DFT results

| Compound | System | Functional | Remark | Lower bound on the uptake rate on Ru(0001) relative to that on SiO2 at 250 °C, as log10 | Upper limit of the common logarithm of the uptake rate on Ru(0001) divided by that on SiO2, 250 °C |
|---|---|---|---|---|---|
| Ru(0001) (clean) vs. a-SiO2 (4.1 OH nm⁻²) | initial uptake of MoCl5 after the inhibitor butylphosphonic acid (100 Pa; a full layer wherever it stays), 10 Pa precursor partial pressure | transition-state theory on r²SCAN+rVV10 (no better than guessing on published processes) | this method missed its lab check on sticking probabilities; first steps on ideal surfaces, not a film's selectivity; one patch of a glass that a learned potential made; the limits are for a further step that takes 1 s or no time; the slab has a lower form; this approach missed its lab check on selectivity; uptake on SiO2 is rough | -24.7 | 4.6 |